[DFT (PBEsol)] Sr4Ag4TeS3Br4 (space group I4mm) (remark: doubtful: the cell and its end members may not have kept one structure): mixing enthalpy with respect to P4/nmm SrAgTeBr and P4/nmm SrAgSBr = 8.448 meV atom⁻¹